Computed values

Crystal & Space group & Case & Functional & Result \\
\hline
C14H14O2S2 & No. 15 & - & r²SCAN+rVV10 & nearest neighbours (C–H) 1.08 Å; nearest neighbours (C–C) 1.37 Å; nearest neighbours (C–O) 1.37 Å; nearest neighbours (C–S) 1.75 Å \\
CaEu2Cu2O6 (calcium europium copper oxide) & No. 15 & - & r²SCAN+U & nearest neighbours (Cu–O) 1.92 Å; nearest neighbours (Eu–O) 2.28 Å; nearest neighbours (Ca–O) 2.32 Å \\
orthorhombic ReO2 & - & - & HSE06 & calculated band gap 1.08 eV \\
wurtz-stannite Cu2MgSiS4 & - & - & r²SCAN shifted to the HSE06 gap & onset of direct absorption at 1 per μm 3.32 eV; calculated onset above band gap 0.25 eV; onset of direct absorption at 10 per μm 4.02 eV; direct absorption at 589 nm 0.00 per μm; efficiency of an ideal solar cell 0.5 μm thick by direct absorption 2.3 % \\
BaMg3Ag & P63/mmc & - & r2SCAN & interband ε2 (3 eV) 7.6; interband ε2 (5 eV) 2.6 \\
Hf2ZrInB (hafnium zirconium indium boride) & No. 123 & - & r2SCAN & states at the Fermi level per eV per atom of its element (Hf 5d) 0.74; states at the Fermi level per eV per atom of its element (Zr 4d) 0.77; states at the Fermi level per eV per atom of its element (In 5s) 0.001; states at the Fermi level per eV per atom of its element (In 5p) 0.015; states at the Fermi level per eV per atom of its element (B 2p) 0.083 \\
Na2HgSnSe4 (sodium mercury tin selenide) & No. 82 & - & HSE06 & calculated least direct gap 1.93 eV; calculated band gap with spin-orbit coupling 1.86 eV; calculated least direct gap with spin-orbit coupling 1.86 eV \\
Sc3AgGa5 & P-62m & - & r2SCAN & energy of formation -0.58 eV/atom \\
Na3Ca2BiO6 (sodium calcium bismuth oxide) & No. 70 & - & r2SCAN & field gradient Vzz (Ca) 2.43 ×10²¹ V/m²; field gradient's asymmetry (Ca) 0.16; quadrupole coupling size (Ca) 2.39 MHz; highest NQR line (Ca) 0.512 MHz; field gradient Vzz (Bi) 2.82 ×10²¹ V/m²; field gradient's asymmetry (Bi) 0.94 \\
CaZrRh intermetallic & No. 129 & - & r2SCAN & bulk modulus 65 GPa \\
Sc4Sb2PS & No. 10 & - & r2SCAN & elastic constant (C46) 15.0 GPa \\
KInP2S7 & No. 5 & - & r²SCAN+SOC & valence spin splitting 0.00 meV; conduction spin splitting 0.00 meV \\
TaCu intermetallic & No. 59 & - & r2SCAN & states at the Fermi level per eV per atom of its element (Ta 5d) 0.65; states at the Fermi level per eV per atom of its element (Cu 3d) 0.089 \\
Nb2TeO8 & No. 12 & - & r2SCAN & mean Bader basin volume (Nb) 10.6 Å³; mean Bader basin volume (Te) 8.1 Å³; mean Bader basin volume (O) 15.8 Å³ \\
Mn2P4O13 & No. 20 & - & r²SCAN+U shifted to the HSE06 gap & refractive index at 589 nm (along a) 1.65; refractive index at 589 nm (along b) 1.82; refractive index at 589 nm (along c) 1.84 \\
CaAu3Si & P4/nmm & - & r2SCAN & volume 20.4 Å³/atom \\
Ca2RuOsO6 (calcium ruthenium osmium oxide) & No. 11 & 99Ru Mössbauer spectrum & r2SCAN & isomer shift against Ru metal (Ru) -0.51 mm/s; quadrupole coupling (Ru) 0.24 mm/s; field gradient Vzz (Ru) 3.04 ×10²¹ V/m²; field gradient's asymmetry (Ru) 0.33 \\
PaPuS4 & P4/mmm & - & r2SCAN & nearest neighbours (Pa–S) 2.79 Å; nearest neighbours (Pu–S) 2.86 Å \\
Mg2NiCr3S8 (magnesium nickel chromium sulfide) & No. 166 & - & r2SCAN & energy of formation -1.09 eV/atom \\
Fe2IrCl8 (iron iridium chloride) & No. 8 & - & r²SCAN+U+rVV10 & hole mass (along b) 23 m_e; hole mass (along c) 24 m_e \\
In3Se2S2 & No. 12 & - & r²SCAN+rVV10 & plasma frequency 2.35 eV; rms Fermi velocity 5.85 ×10⁵ m/s; resistivity times mean free path 53.3 ×10⁻¹⁶ Ω m²; lowest plasma frequency 1.04 eV; highest plasma frequency 3.36 eV; resistivity times mean free path along best axis 25.8 ×10⁻¹⁶ Ω m² \\
Mg2Al2Po5 & No. 164 & - & r²SCAN+rVV10 & quadrupole coupling size (Al) 6.44 MHz; highest NQR line (Al) 1.93 MHz \\
KLiN2H4S2O6 & P21 & - & r2SCAN & shear modulus 13.7 GPa; Young's modulus 34.8 GPa; Poisson ratio 0.27; density 2.12 g/cm³; hydrostatic bulk modulus 24.5 GPa; universal anisotropy index 0.12 \\
Mg14VSn intermetallic & No. 38 & - & r2SCAN & mean Bader charge (V) -3.12 e; mean Bader charge (Sn) -2.68 e \\